Calculated properties

| compound | case | theory | remark | result |
|---|---|---|---|---|
| clean (0001) surface of β-Si₃N₄ | surface N atom (bonded to 2 Si, and to C and Co of the adsorbate; 0.3 Å below the adsorbate-free surface's top heavy atom) beside intact adsorbed dicobalt hexacarbonyl tert-butylacetylene, surface coverage 0.67 nm⁻² | HSE06 ΔSCF on r²SCAN+rVV10 geometries | its lab check passed, but had no case like this; the surface is metastable, as it has a lower form; partly dissociated, with a bond stretched by over 18%; at best metastable, as a reacted form is lower; a bond of the surface opens | core-level N 1s binding energy (from the vacuum level of the adsorbate-free surface, calibrated to one measured line) 404.16 eV; core-level N 1s binding-energy shift (relative to the substrate's own line) 1.50 eV |
| clean monoclinic HfO₂(001) surface | N atom (in C6H16NSi; bonded to 2 C and Si) of reacted SiH3(NiPr2) (split into C6H16NSi (on Hf and O) and H (on Hf)), surface coverage 0.95 nm⁻² | r²SCAN ΔSCF on r²SCAN+rVV10 geometries | its lab check passed, but had no case like this; the surface is metastable, as it has a lower form; other products may be lower | core-level N 1s binding energy (from the vacuum level of the adsorbate-free surface, calibrated to one measured line) 403.78 eV |